{"formula": "a C dangling bond (backed by three Si) near the interface of SiO2 on 4H-SiC(11-20)", "case": "0.9 Å into the 4H-SiC from interface 2", "xc": "TASK", "remark": "one site in one model; shallow levels aren't counted", "stable charge with the Fermi level at the VBM of 4H-SiC [e]": 0.00, "stable charge with the Fermi level at the CBM of 4H-SiC [e]": -1}
{"formula": "gas-phase reaction GaH3 → GaH2 + H", "xc": "a collision-limit estimate on CCSD(T)//PBE0-D3(BJ)", "remark": "not checked against measurements", "log10 of an upper bound on the high-pressure rate constant in s⁻¹ (200 °C)": -20.7, "log10 of an upper bound on the high-pressure rate constant in s⁻¹ (300 °C)": -14.1, "log10 of an upper bound on the high-pressure rate constant in s⁻¹ (400 °C)": -9.5}